Calculated properties

Task: estimate the rev-vdW-DF2//r²SCAN+rVV10 result for isopropoxodimethylaluminium adsorbed on bare W(110) slab (1.13 nm² supercell) (remark: this method missed its lab check on desorption).
Answer: molecular adsorption energy (negative if bound) -2.58 eV

Q: What does HSE06 ΔSCF on r²SCAN geometries give for an O atom (of a hydroxyl; neighbours Zn at 1.98 Å (which has 4 O), In at 2.16 Å (5 O); H at 0.983 Å; 0.98 Å from the defect) at interstitial H (charge -1; as a hydroxyl; nearest metals In at 2.5 Å, Zn at 2.5 Å, In at 2.9 Å, Zn at 3.0 Å and In at 3.2 Å) in amorphous In-Ga-Zn-O (In:Ga:Zn = 2:2:1) (remark: a learned potential made the glass; metals trap two of the electrons, and in HSE06 such forms are almost never as stable as charge +1; includes a lasting rearrangement of the glass; without the cell's charged background, about 0.2 eV higher per unit of positive charge)?
A: The core-level O 1s binding-energy shift (relative to its element's mean in the defect-free film) is 0.62 eV.